Calculated properties

## ordered Hf₀.₂₅Ti₀.₇₅O₂ (space group Immm)
GFN1-xTB (tight binding) results
volume per atom: 10 Å³ per atom

## SrAuO2 (space group C2/m)
MS-B86bl results
volume per atom: 16 Å³ per atom

## Nb₃HfO₈ (space group Pmmm)
PBEsol results
volume per atom: 12 Å³ per atom

## Ti2PtCuAl2 (space group P-6m2), -1.6% uniaxial strain along [1-100]
PBEsol results
volume per atom: 15 Å³ per atom

## Sr₄Si₃O₁₀ (space group I4/mmm)
SevenNet-0 (machine-learned potential) results
volume per atom: 11 Å³ per atom

## Fe₂Ni₃Ge (space group P3̄m1), at 4.5 GPa
CHGNet 0.3.0 (machine-learned potential) results
volume per atom: 11 Å³ per atom

## Ti₅Cu₆Al (space group Immm)
HSE12 results
volume per atom: 14 Å³ per atom

## TiCoPtAl (space group F4̄3m), under uniaxial strain of -1.2% in the [001] direction
EAM (force field) results
volume per atom: 15 Å³ per atom